Computed values

Within PBE0-D3(BJ)//ωB97X-D3(BJ), gaseous Mo(CO)5(N2) (name: pentacarbonyl(dinitrogen)molybdenum) (remark: not checked against measurements) is found to have a first adiabatic ionization energy of 8.23 eV, a vertical electron affinity of 0.57 eV, an AEA (anion consists of loosely bound fragments) of 1.18 eV and a vertical electron detachment energy of the weakly bound anionic fragment complex of 2.25 eV.
Within PBE0-D3(BJ)//ωB97X-D3(BJ), gaseous [CuBr]2 (name: copper monobromide dimer) (remark: not checked against measurements) is found to have a first adiabatic ionization energy of 8.62 eV, a vertical electron affinity of 0.82 eV, an adiabatic electron affinity (anion optimises to a rearranged structure) of 1.59 eV and a vertical detachment energy of the rearranged anion of 2.36 eV.
gaseous B2(OH)4 (name: tetrahydroxydiboron) was studied in CCSD(T)//ωB97X-D3(BJ) (remark: the ion is at best metastable), where its first adiabatic ionization energy equals 9.61 eV.
Within ωB97M-V//ωB97X-D3(BJ), gaseous MoCl4(NCMe)2 (name: bis(acetonitrile)tetrachloromolybdenum) (remark: not checked against measurements) is found to have a first adiabatic ionization energy of 7.52 eV, a vertical electron affinity of 2.32 eV, an adiabatic electron affinity EA_ad of 2.69 eV and a vertical detachment energy of the anion of 2.89 eV.
Within r2SCAN-D4//ωB97X-D3(BJ), gaseous NH3 (name: ammonia) is found to have a first adiabatic ionization energy of 9.93 eV.
gaseous [GaBr3]2 (name: gallium tribromide dimer) was studied in r2SCAN-D4//ωB97X-D3(BJ) (remark: not checked against measurements), where its first adiabatic ionization energy equals 9.35 eV, its vertical electron affinity equals 1.26 eV, its adiabatic electron affinity (anion optimises to a rearranged structure) equals 2.63 eV and its vertical detachment energy of the rearranged anion equals 4.58 eV.
Within ωB97M-V//ωB97X-D3(BJ), gaseous NiCp(allyl) (name: (allyl)(cyclopentadienyl)nickel) (remark: not checked against measurements) is found to have an adiabatic ionization potential with rearrangement of the cation of 6.75 eV and an adiabatic electron affinity EA_ad of 0.48 eV.
gaseous Rh(OH) (name: hydroxorhodium) was studied in r2SCAN-D4//ωB97X-D3(BJ) (remark: not checked against measurements; a ground state's spin is unsure), where its first adiabatic ionization energy equals 8.22 eV and its adiabatic electron affinity EA_ad equals 1.13 eV.
Within r2SCAN-D4//ωB97X-D3(BJ), gaseous GaHEt2 (name: diethylhydridogallium) (remark: not checked against measurements) is found to have a first adiabatic ionization energy of 8.06 eV.
gaseous TaCl5(NCMe) (name: (acetonitrile)pentachlorotantalum) was studied in ωB97M-V//ωB97X-D3(BJ) (remark: not checked against measurements), where its first adiabatic ionization energy equals 9.39 eV, its vertical electron affinity equals 1.91 eV, its adiabatic electron affinity EA_ad equals 2.25 eV and its vertical detachment energy of the anion equals 2.54 eV.
Within ωB97M-V//ωB97X-D3(BJ), gaseous RuCl2(CO)2 (name: dicarbonyldichlororuthenium) (remark: not checked against measurements; a ground state's spin is unsure) is found to have a first adiabatic ionization energy of 9.38 eV.
gaseous Fe(CO)4(NH3) (name: amminetetracarbonyliron) was studied in ωB97M-V//ωB97X-D3(BJ) (remark: not checked against measurements; far from the other functionals; the double hybrid and the other functionals disagree), where its first adiabatic ionization energy equals 6.40 eV.
gaseous TaCl5(AsH3) (name: (arsine)pentachlorotantalum) was studied in ωB97M-V//ωB97X-D3(BJ) (remark: not checked against measurements; DFT may falsely share the charge between the ion's pieces), where its adiabatic ionization potential (cation consists of loosely bound fragments) equals 9.27 eV.
gaseous c-C4H2F4 (name: 3,3,4,4-tetrafluorocyclobutene) was studied in r2SCAN-D4//ωB97X-D3(BJ) (remark: not checked against measurements), where its adiabatic ionization potential with rearrangement of the cation equals 9.99 eV and its vertical detachment energy of the anion equals 0.95 eV.
Within PBE0-D3(BJ)//ωB97X-D3(BJ), gaseous TiClBr2 (name: dibromochlorotitanium) (remark: not checked against measurements) is found to have a first adiabatic ionization energy of 8.78 eV, a vertical electron affinity of 1.82 eV, an adiabatic electron affinity EA_ad of 2.20 eV and a vertical detachment energy of the anion of 2.62 eV.
gaseous BMeI2 (name: diiodo(methyl)borane) was studied in PBE0-D3(BJ)//ωB97X-D3(BJ) (remark: not checked against measurements), where its adiabatic ionization potential with rearrangement of the cation equals 8.93 eV, its vertical electron affinity equals 0.41 eV, its adiabatic electron affinity EA_ad equals 0.84 eV and its vertical detachment energy of the anion equals 1.68 eV.
gaseous [MgBr2]2 (name: magnesium dibromide dimer) was studied in r2SCAN-D4//ωB97X-D3(BJ) (remark: not checked against measurements), where its first adiabatic ionization energy equals 9.50 eV, its vertical electron affinity equals 0.70 eV, its adiabatic electron affinity (anion optimises to a rearranged structure) equals 1.88 eV and its vertical detachment energy of the rearranged anion equals 2.80 eV.
gaseous SeHMe (name: hydrido(methyl)selenium) was studied in ωB97M-V//ωB97X-D3(BJ) (remark: not checked against measurements), where its first adiabatic ionization energy equals 8.89 eV.
Within ωB97M-V//ωB97X-D3(BJ), gaseous Cu(allyl)2 (name: bis(allyl)copper) (remark: not checked against measurements) is found to have a first adiabatic ionization energy of 5.83 eV, a vertical electron affinity of 0.69 eV, an adiabatic electron affinity (anion optimises to a rearranged structure) of 1.98 eV and a vertical detachment energy of the rearranged anion of 2.94 eV.
gaseous CF3NF2 (name: pentafluoromethylamine) was studied in r2SCAN-D4//ωB97X-D3(BJ), where its first adiabatic ionization energy equals 10.92 eV.
gaseous Sn(O)Me2 (name: dimethyloxotin) was studied in CCSD(T)//ωB97X-D3(BJ) (remark: not checked against measurements; the ion is at best metastable), where its first adiabatic ionization energy equals 8.40 eV.
Within B2GP-PLYP-D3(BJ)//ωB97X-D3(BJ), gaseous FeCp(CO)2 (name: dicarbonyl(cyclopentadienyl)iron) (remark: this method's mean absolute error is over its lab check's limit; spin-contaminated) is found to have a first adiabatic ionization energy of 7.51 eV.
Within r2SCAN-D4//ωB97X-D3(BJ), gaseous hfac (name: the neutral radical of the hexafluoroacetylacetonato ligand) (remark: not checked against measurements; the ion is at best metastable) is found to have an adiabatic ionization potential with rearrangement of the cation of 10.07 eV.
Within PBE0-D3(BJ)//ωB97X-D3(BJ), gaseous AlH2(NMe2) (name: (dimethylamido)dihydridoaluminium) (remark: not checked against measurements) is found to have a first adiabatic ionization energy of 7.99 eV.
gaseous SiCl2(OCH2CF3) (name: dichloro(2,2,2-trifluoroethoxo)silicon) was studied in ωB97M-V//ωB97X-D3(BJ) (remark: not checked against measurements), where its adiabatic ionization potential with rearrangement of the cation equals 6.55 eV.
gaseous Ru(OMe)3 (name: trimethoxoruthenium) was studied in ωB97M-V//ωB97X-D3(BJ) (remark: not checked against measurements), where its first adiabatic ionization energy equals 7.75 eV and its vertical electron affinity equals 0.79 eV.
gaseous BMe(NH2)2 (name: diamino(methyl)borane) was studied in CCSD(T)//ωB97X-D3(BJ) (remark: not checked against measurements), where its first adiabatic ionization energy equals 9.18 eV.
Within r2SCAN-D4//ωB97X-D3(BJ), gaseous CCl3Br (name: bromotrichloromethane) (remark: not checked against measurements) is found to have an adiabatic ionization potential (cation consists of loosely bound fragments) of 9.93 eV, an adiabatic electron affinity EA_ad of 1.71 eV and a vertical detachment energy of the anion of 2.83 eV.
gaseous EtCp (name: ethylcyclopentadienyl radical) was studied in B2GP-PLYP-D3(BJ)//ωB97X-D3(BJ) (remark: a ground state's spin is unsure), where its first adiabatic ionization energy equals 7.81 eV.
gaseous TiCl2(StBu) (name: (tert-butanethiolato)dichlorotitanium) was studied in ωB97M-V//ωB97X-D3(BJ) (remark: not checked against measurements), where its first adiabatic ionization energy equals 7.69 eV.
Within ωB97M-V//ωB97X-D3(BJ), gaseous NiCl(NCMe) (name: (acetonitrile)chloronickel) (remark: not checked against measurements) is found to have a first adiabatic ionization energy of 7.72 eV.
gaseous MnO2 (name: manganese dioxide) was studied in ωB97M-V//ωB97X-D3(BJ) (remark: not checked against measurements; the double hybrid and the other functionals disagree; a ground state's spin is unsure), where its first adiabatic ionization energy equals 10.29 eV.